compound, space group, system, functional, remark, result
AgIr3Sc4, #166, "V_Sc[0] (next to 3 Ag, 5 Ir and 6 Sc), 32-atom cell, chemical potentials of the pure elements", DFT (PBEsol), -, defect formation energy 3.2 eV
AlAu2Zn2, -, "slab model of the (010) surface, slab thickness of about 14 Å, surface indexed in the ordered cell", HSE06 hybrid DFT, -, calculated band-gap energy 0.0 eV
Ir4Ru5, #139, -, HSE06 hybrid DFT, doubtful: it includes the strain energy of another functional's geometry, E_f 0.0 eV/atom
ordered In0.125Ga0.375Al0.5As, #6, "As_Ga[0] (site 1 of 3), 32-atom cell, chemical potentials of the pure elements", r2SCAN meta-GGA, -, defect formation energy 2.2 eV
AlBi2O6Sc, #146, -, SevenNet-0 (machine-learned potential), -, polycrystalline transverse sound velocity 2.562 km s⁻¹; ΘD (elastic) 365.0 K
Co3Mo4, #65, -, DFT (PBEsol), -, density of states N(E) averaged over approximately EF ± 0.4 eV 1.093 states/eV per atom
AlBaGa, #129, "(100) facet, 6.7 Å thin film", N12-SX, doubtful: it includes the strain energy of another functional's geometry, surface energy σ 0.8 J/m2
CoNi2Ga6, P-3m1, "(10-10) surface, 10.4 Å film", HSE06 hybrid DFT, -, calculated band-gap energy 0.0 eV